Computed values

compound, symmetry, system, method, remark, result
anatase TiO₂, -, "complex of N on the O site and N on the O site (NO–NO), charge -1, spin 1/2, about C1 symmetry, nucleus: Ti with 2 N at 1.87 to 1.96 Å and 4 O at 1.96 to 2.04 Å, 1.96 Å from the atom with the most spin", HSE06 hybrid DFT, this charge is never the stable one, "isotropic part of the ⁴⁷Ti hyperfine tensor 3.12 MHz; axial component of the ⁴⁷Ti hyperfine tensor, (A∥ − a_iso)/2 -0.37 MHz; CQ(⁴⁷Ti) 25.7 MHz; EFG asymmetry parameter η 0.48; Voronoi atomic spin population ρ -0.047 electrons; PAW-sphere s spin population of the atom -0.002 electrons"
tetragonal SrTiO₃, -, "Os on the Ti site (OsTi), charge +3, spin 1/2, about C1 symmetry, nucleus: Ti with 6 O at 1.86 to 2.11 Å, 4.0 Å from the atom with the most spin, mean of 2 alike", HSE06 hybrid DFT, hardly checked against measurements for such a metal; some of the distortion may be the host's own, "isotropic part of the ⁴⁷Ti hyperfine tensor 0.58 MHz; axial component of the ⁴⁷Ti hyperfine tensor, (A∥ − a_iso)/2 -0.02 MHz"
β-Ga2O3, C2/m, "Li on Ga's site next to Ti on Ga's site, charge 0, spin 1/2, on the Ga site with 4 O at a mean 1.84 Å and the Ga site with 6 O at a mean 2.00 Å, about C1 symmetry, nucleus: Ti with 6 O at 1.75 to 2.21 Å, part of the defect, 4.52 Å from the atom with the most spin", HSE06 hybrid DFT, transition-metal guests' couplings missed their lab check, "isotropic part of the ⁴⁷Ti hyperfine tensor -0.12 MHz; axial component of the ⁴⁷Ti hyperfine tensor, (A∥ − a_iso)/2 -0.05 MHz"
m-HfO₂, -, "complex of Ti on the Hf site and S on the O site (TiHf–SO), charge +1, spin 1/2, on the O site with 3 Hf at a mean 2.08 Å, about C1 symmetry, nucleus: Ti with 6 O at 1.87 to 2.45 Å and 1 S at 2.32 Å, part of the defect, 2.32 Å from the atom with the most spin", PBEsol on HSE06 geometries, transition-metal guests' couplings missed their lab check; this charge is never the stable one, "isotropic part of the ⁴⁷Ti hyperfine tensor 0.68 MHz; axial component of the ⁴⁷Ti hyperfine tensor, (A∥ − a_iso)/2 -0.62 MHz"